First-principles data

CrB-type GeY (space group Cmcm, #63) by MS-PBEl → average DOS within approximately ±0.2 eV of the Fermi level 0.479 states/eV per atom, average band velocity magnitude at E_F 4.805 10⁵ m/s
Ga2LaPt2 (space group P4/nmm, #129) by LDA → average DOS within approximately ±0.2 eV of the Fermi level 0.748 states/eV per atom
CHfRu3 (space group Pm-3m, #221), +1.6% equibiaxial strain in (110) by PBEsol → average DOS within approximately ±0.2 eV of the Fermi level 0.294 states/eV per atom, energy difference ΔE with respect to the unstrained lattice 11.60 meV atom⁻¹, direction-averaged in-plane stress σ_ip (positive for tension) 8.763 GPa
AgCa4Pd3Zn2 (space group C2, #5) by r2SCAN → average DOS within approximately ±0.2 eV of the Fermi level 0.430 states/eV per atom, VRH shear modulus G 25.89 GPa, VRH-averaged elastic modulus E 68.31 GPa, ν (Hill average) 0.319, aggregate compressional wave velocity V_P 4.220 km s⁻¹, transverse acoustic velocity v_T in polycrystalline form 2.175 km s⁻¹
Mn5Te4 (space group I4/m, #87) by r2SCAN → average DOS within approximately ±0.2 eV of the Fermi level 0.682 states/eV per atom, electron spin polarization in an energy window around E_F 4.04 %, largest on-site spin moment 3.259 Bohr magnetons
Pt2NiSi3 (space group R3m), -3% biaxial strain in the (11-20) plane, other dimensions held by PBEsol → average DOS within approximately ±0.2 eV of the Fermi level 0.393 states/eV per atom, energy difference ΔE with respect to the unstrained lattice 34.89 meV atom⁻¹, direction-averaged in-plane stress σ_ip (positive for tension) -13.23 GPa
AuC2GeHf4 (space group P-6m2, #187), -1.5% equibiaxial strain in (0001) by rev-vdW-DF2 → average DOS within approximately ±0.2 eV of the Fermi level 0.459 states/eV per atom
InNTi2 (space group R3m, #160), -3% equibiaxial strain in (11-20) by r2SCAN → average DOS within approximately ±0.2 eV of the Fermi level 0.528 states/eV per atom, average band velocity magnitude at E_F 2.997 10⁵ m/s, energy difference ΔE with respect to the unstrained lattice 27.66 meV atom⁻¹, direction-averaged in-plane stress σ_ip (positive for tension) -10.46 GPa
MgPdY (space group P-62m, #189) by MS1 → average DOS within approximately ±0.2 eV of the Fermi level 0.770 states/eV per atom
B2Ta3 (space group P4/mbm, #127), +1.5% [100] uniaxial strain by PBEsol → average DOS within approximately ±0.2 eV of the Fermi level 0.274 states/eV per atom, energy difference ΔE with respect to the unstrained lattice 3.970 meV atom⁻¹, uniaxial stress (+ tensile, − compressive) 7.173 GPa
Ge2PtTi6 (space group P-62m, #189) by LDA → average DOS within approximately ±0.2 eV of the Fermi level 1.012 states/eV per atom
Al2B3As3Sb2 (space group Imm2), +3% uniaxial strain along [010] by r2SCAN → average DOS within approximately ±0.2 eV of the Fermi level 0.094 states/eV per atom, energy difference ΔE with respect to the unstrained lattice 7.921 meV atom⁻¹, uniaxial stress (+ tensile, − compressive) 4.013 GPa